Formula; Symmetry; Theory; Remark; Result
CdSc₄P₄S; R3m, #160; PET-OMAD-S (machine-learned potential); -; "elastic constant C44 6.04 GPa; Poisson's ratio (Hill average) 0.454; longitudinal speed of sound in a polycrystal 5.187 km/s; transverse speed of sound in a polycrystal 1.511 km/s; elastic Debye temperature 175.0 K"
SrYAu2Ga2; P-3m1; MACE-MPA-0 (machine-learned potential); -; "elastic constant C44 24.58 GPa; Poisson's ratio (Hill average) 0.273; longitudinal speed of sound in a polycrystal 3.366 km/s; transverse speed of sound in a polycrystal 1.881 km/s; elastic Debye temperature 217.7 K"
YSc₄; I4/mmm, #139; MACE-MPA-0 (machine-learned potential); -; "elastic constant C44 39.81 GPa; Poisson's ratio (Hill average) 0.276; longitudinal speed of sound in a polycrystal 4.915 km/s; transverse speed of sound in a polycrystal 2.736 km/s; elastic Debye temperature 305.6 K"
Sc₃VRu₄; P4/mmm, #123; SevenNet-0 (machine-learned potential); -; "elastic constant C44 44.87 GPa; Poisson's ratio (Hill average) 0.391; longitudinal speed of sound in a polycrystal 5.579 km/s; transverse speed of sound in a polycrystal 2.365 km/s; elastic Debye temperature 318.2 K"
HfIr₂Zn; P4/mmm, #123; PET-MAD-S 1.6 (machine-learned potential); -; "elastic constant C44 97.88 GPa; Poisson's ratio (Hill average) 0.332; longitudinal speed of sound in a polycrystal 4.392 km/s; transverse speed of sound in a polycrystal 2.205 km/s; elastic Debye temperature 296.8 K"
SnSi₄C₅; I-4, #82; PET-OMAD-S+D3(BJ) (machine-learned potential); -; "elastic constant C44 190.4 GPa; Poisson's ratio (Hill average) 0.210; Vickers hardness (empirical estimate) 22.12 GPa; longitudinal speed of sound in a polycrystal 9.561 km/s; transverse speed of sound in a polycrystal 5.791 km/s; elastic Debye temperature 855.1 K"
CaAgPtGe2; I-4m2; PET-OMAD-S (machine-learned potential); -; "elastic constant C44 35.07 GPa; Poisson's ratio (Hill average) 0.355; longitudinal speed of sound in a polycrystal 3.953 km/s; transverse speed of sound in a polycrystal 1.873 km/s; elastic Debye temperature 235.0 K"
KMoCl₆; R-3, #148; PET-OMat-S (machine-learned potential); -; "elastic constant C44 3.76 GPa; Poisson's ratio (Hill average) 0.292; longitudinal speed of sound in a polycrystal 2.085 km/s; transverse speed of sound in a polycrystal 1.131 km/s; elastic Debye temperature 119.2 K"
SrCaZnN₂; I4mm, #107; SevenNet-l3i5 (machine-learned potential); -; "elastic constant C44 21.87 GPa; Poisson's ratio (Hill average) 0.295; longitudinal speed of sound in a polycrystal 5.131 km/s; transverse speed of sound in a polycrystal 2.768 km/s; elastic Debye temperature 351.2 K"
MgCdGe2As4; I-4; PET-OMat-S (machine-learned potential); -; "elastic constant C44 33.62 GPa; Poisson's ratio (Hill average) 0.280; longitudinal speed of sound in a polycrystal 4.265 km/s; transverse speed of sound in a polycrystal 2.359 km/s; elastic Debye temperature 264.3 K"
SrMg₂Pt; R3m, #160; SevenNet-l3i5 (machine-learned potential); -; "elastic constant C44 13.26 GPa; Poisson's ratio (Hill average) 0.340; longitudinal speed of sound in a polycrystal 3.441 km/s; transverse speed of sound in a polycrystal 1.693 km/s; elastic Debye temperature 189.8 K"
CdAlBiSe; R3m, #160; DFT-PBEsol; -; "elastic constant C44 16.18 GPa; Poisson's ratio (Hill average) 0.319; longitudinal speed of sound in a polycrystal 3.469 km/s; transverse speed of sound in a polycrystal 1.788 km/s; elastic Debye temperature 191.9 K"
Ga₃Al₃N₅As; P3m1, #156; PET-MAD-S 1.6 (machine-learned potential); -; "elastic constant C44 76.76 GPa; Poisson's ratio (Hill average) 0.281; Vickers hardness (empirical estimate) 12.24 GPa; longitudinal speed of sound in a polycrystal 7.400 km/s; transverse speed of sound in a polycrystal 4.083 km/s; elastic Debye temperature 585.6 K"
SrMgAu₂Si₂; P-3m1, #164; SevenNet-0 (machine-learned potential); -; "elastic constant C44 16.13 GPa; Poisson's ratio (Hill average) 0.393; longitudinal speed of sound in a polycrystal 3.580 km/s; transverse speed of sound in a polycrystal 1.503 km/s; elastic Debye temperature 183.4 K"
Cu₂HgSiSe₄; I-42m, #121; DFT (LDA); -; "elastic constant C44 36.62 GPa; Poisson's ratio (Hill average) 0.345; longitudinal speed of sound in a polycrystal 4.159 km/s; transverse speed of sound in a polycrystal 2.022 km/s; elastic Debye temperature 243.7 K"
Hg₇S₂Se₃Te₂; R3m, #160; PET-MAD-S 1.6+D3(BJ) (machine-learned potential); -; "elastic constant C44 10.22 GPa; Poisson's ratio (Hill average) 0.380; longitudinal speed of sound in a polycrystal 2.859 km/s; transverse speed of sound in a polycrystal 1.256 km/s; elastic Debye temperature 136.3 K"
Mn₂OsAl₃; P4/mmm, #123; DFT-HSE06; doubtful; "elastic constant C44 120.3 GPa; Poisson's ratio (Hill average) 0.197; longitudinal speed of sound in a polycrystal 5.764 km/s; transverse speed of sound in a polycrystal 3.542 km/s; elastic Debye temperature 476.0 K"
InGa₃As₃Sb; P3m1, #156; DFT-HSE06; -; "elastic constant C44 30.59 GPa; Poisson's ratio (Hill average) 0.249; Vickers hardness (empirical estimate) 5.509 GPa; longitudinal speed of sound in a polycrystal 4.501 km/s; transverse speed of sound in a polycrystal 2.601 km/s; elastic Debye temperature 290.9 K"
Zr₂GaC; R3m, #160; PET-MAD-S 1.6 (machine-learned potential); -; "elastic constant C44 69.76 GPa; Poisson's ratio (Hill average) 0.218; longitudinal speed of sound in a polycrystal 6.005 km/s; transverse speed of sound in a polycrystal 3.605 km/s; elastic Debye temperature 461.3 K"
Sc₃PtZn₂; P-3m1, #164; PET-OMat-S (machine-learned potential); -; "elastic constant C44 33.32 GPa; Poisson's ratio (Hill average) 0.315; longitudinal speed of sound in a polycrystal 4.582 km/s; transverse speed of sound in a polycrystal 2.379 km/s; elastic Debye temperature 300.2 K"
ScPdIn₂; P4/mmm, #123; PET-MAD-S 1.6 (machine-learned potential); -; "elastic constant C44 48.90 GPa; Poisson's ratio (Hill average) 0.315; longitudinal speed of sound in a polycrystal 3.994 km/s; transverse speed of sound in a polycrystal 2.075 km/s; elastic Debye temperature 255.6 K"
CuAl3As2Se2; P-4m2; SevenNet-0 (machine-learned potential); -; "elastic constant C44 32.96 GPa; Poisson's ratio (Hill average) 0.320; longitudinal speed of sound in a polycrystal 5.011 km/s; transverse speed of sound in a polycrystal 2.579 km/s; elastic Debye temperature 303.1 K"
AgInGa₄Te₄Se₄; P-42m, #111; SevenNet-0 (machine-learned potential); -; "elastic constant C44 12.76 GPa; highest zone-centre vibration of the computed cell 222.6 cm⁻¹; Poisson's ratio (Hill average) 0.324; longitudinal speed of sound in a polycrystal 2.849 km/s; transverse speed of sound in a polycrystal 1.452 km/s; elastic Debye temperature 156.7 K"
CdAlBiS; R3m, #160; DFT-r2SCAN; -; "elastic constant C44 17.89 GPa; Poisson's ratio (Hill average) 0.309; longitudinal speed of sound in a polycrystal 3.751 km/s; transverse speed of sound in a polycrystal 1.972 km/s; elastic Debye temperature 214.5 K"